Calculated properties

According to WC, Si_Te in cadmium telluride CdTe (1 out of 16) (remark: doubtful) has a net spin moment of the cell of 0.171 μB and a largest spin moment on one atom of 0.050 μB.
Experimentally, CoPt (tetragonal, P4/mmm) has a saturation moment per atom of 1.18 μB (low temperature). According to HSE06, CoPt [P-3m1] has a magnetic moment of 1.2 μB per atom.
According to r2SCAN, ordered NaBr0.5Cl0.5 [P4/mmm] (remark: doubtful: the differences between the cells may be largely numerical noise or rounding) has a volume of 24 Å³ per atom.
At the PBEsol level, Pb2Ti4O9ClF [Cm] shows a volume of 13 Å³ per atom.
According to PBEsol+DMFT, the Fe-Pt-Ni-Pd compound Fe8Pt2NiPd [C2/m] has a largest lasting moment of a d shell in the paramagnet of 2.097 μB and a largest instantaneous moment of a d shell of 2.549 μB.
According to PBEsol, an ordered Si0.5Sn0.5(1 0 0) slab [C2] (13.2-Å-thick slab passivated with hydrogen) has an electron affinity of 3.6 eV.
At the GAM level, Y7ScSi8 [C2/m] (far pair) shows a density of states within about 0.4 eV of the Fermi level of 0.520 states/eV per atom.
At the HSE06 level, neutral Co_Ni in Co-Pt-Ni-Al compound Co2PtNiAl4 [R-3m] (supercell size: 32 atoms) shows a density of states within about 0.4 eV of the Fermi level of 0.218 states/eV per atom, a spin polarisation near the Fermi level of 16.96 %, a net spin moment of the cell of 11.14 μB and a largest spin moment on one atom of 1.536 μB.
At the HSE06+D3 level, InSiTe3 [P-31m] shows a calculated band gap of 1.0 eV.
At the r2SCAN level, neutral v_N (site 2 of 3) in ordered Hf0.25Ti1.75N [Imm2] (36-atom supercell, elemental reference states) shows a formation energy of 4.6 eV.
According to PBEsol, V substituting for Zn (site 1 of 2) in MgCdZn2Te4 [I-4] (1 in 8) has a net spin moment of the cell of 3 μB and a largest spin moment on one atom of 2.501 μB.
At the PBEsol level, Ta_Ge (site 2 of 2) in hexagonal FeGe (1 out of 18) shows a density of states within about 0.4 eV of the Fermi level of 0.826 states/eV per atom, a spin polarisation near the Fermi level of -52.70 %, a net spin moment of the cell of 21.18 μB and a largest spin moment on one atom of 1.470 μB.
At the LDA level, MoWO6 [P1] (remark: doubtful: it includes the strain energy of another functional's geometry) shows an energy of mixing from MoO3 and WO3 in the Cc structure of 6.302 meV/atom.
At the r2SCAN level, neutral v_La (site 2 of 3) in lanthanum yttrium lutetium oxide La3Y2LuO9 [P3m1] (supercell size: 30 atoms) shows a mean outward shift of the defect site's first shell of neighbours of 0.152 Å and a largest shift of a host atom of 0.248 Å.
According to PBEsol, the (1 0 0) surface of zirconium niobium vanadium nitride ZrNb2VN4 [Imm2] (4.5 Å thick) has a calculated band gap of 0.0 eV.
According to BEEF-vdW, Ni substituting for Co in CoCu6Al [Pmmm] (1 in 4) has a density of states within about 0.4 eV of the Fermi level of 0.467 states/eV per atom, a spin polarisation near the Fermi level of -8.50 %, a net spin moment of the cell of 1.23 μB and a largest spin moment on one atom of 1.369 μB.
According to PBEsol, the (0 0 1) surface of calcium silver germanide CaAgGe2 [Pnma] (11.1 Å thick) has a density of states within about 0.2 eV of the Fermi level of 0.301 states/eV per atom.
At the PBEsol+D3 level, Ga4PAsSb2 [Amm2] shows a calculated gap between filled and empty levels of 0.051 eV.
At the EAM (force field) level, the (1 0 0) surface of Pd-Ni-Au compound PdNiAu6 [I4/mmm] (8.1 Å thick) shows a surface energy of 1.2 J/m².
At the r2SCAN level, orthorhombic La2CoO4 shows a magnetic moment of 0.4 μB per atom.
According to HSE06, the (1 0 0) surface of yttrium scandium indium nitride YScInN3 [P4/nmm] (9.9 Å thick) has a surface energy of 2.1 J/m².
At the PBEsol+DMFT level, Bi substituting for S (next to 1 Co and 3 Cr) in Cr4CoGaS8 [F-43m] (1 in 32) (remark: doubtful: the cells may be in different spin or electronic states, so their differences needn't come from the stated change) shows a largest lasting moment of a d shell in the paramagnet of 3.322 μB and a largest instantaneous moment of a d shell of 3.525 μB.
At the PBEsol level, Ba2Mg6In [C2/m] shows a shear modulus (Hill average) of 11.70 GPa, a Young's modulus (Hill average) of 30.82 GPa, a Poisson's ratio (Hill average) of 0.317, a longitudinal speed of sound in a polycrystal of 3.605 km/s, a transverse speed of sound in a polycrystal of 1.865 km/s and an elastic Debye temperature of 201.4 K.
According to HSE06, the Sc-Rh-Zn compound ScRhZn4 [F-43m] has a calculated widest gap near the Fermi level of 0.522 eV and a calculated gap between filled and empty levels of 0.522 eV.
According to HSEsol, the copper zinc gallium sulfide CuZnGaS3 [Cm] has a hole mass (harmonic mean over directions) of 0.477 m_e, a shear modulus (Hill average) of 37.18 GPa, a Young's modulus (Hill average) of 97.30 GPa, a highest zone-centre vibration of the computed cell of 396.6 cm⁻¹, a Poisson's ratio (Hill average) of 0.309 and a longitudinal speed of sound in a polycrystal of 5.545 km/s.
According to r2SCAN+SOC, the (1 0 0) surface of Nb-W-Mo compound NbW4Mo [C2/m] (15.5 Å thick) has a surface energy of 3.7 J/m².
According to r2SCAN+D3(BJ), a Ti3VCN3(11-20) slab [R3m] (4.4 Å thick) has a work function of 3.5 eV.
According to PBEsol, the (1 0 0) surface of dysprosium nickel silicide DyNi2Si2 [I4/mmm] (3.9 Å thick) has a density of states within about 0.2 eV of the Fermi level of 2.071 states/eV per atom, a spin polarisation near the Fermi level of -60.54 % and a largest spin moment on one atom of 4.603 μB.
According to rVV10, Mo_Nb (site 1 of 2) in niobium sulfide Nb3S4 [P-3m1] (1 out of 12) has a substitution energy of 1.3 eV.
At the PET-OMat-S (machine-learned potential) level, the yttrium indium selenide Y4InSe3 [I4/mmm] shows a bulk modulus of 65 GPa.
According to r2SCAN, ordered HfTe0.5Se3.5 [Pm] has a density of 6.688 g/cm³, a mean distance to the nearest neighbour of 2.576 Å, a lattice constant a of 5.974 Å, a lattice constant b of 6.974 Å, a lattice constant c of 6.184 Å and a β of the conventional cell of 91.44 °.
According to PBEsol, neutral v_Al in ordered K0.5Na0.5AlSi [P4mm] (supercell size: 48 atoms) (remark: doubtful) has a net spin moment of the cell of 0.498 μB and a largest spin moment on one atom of 0.041 μB.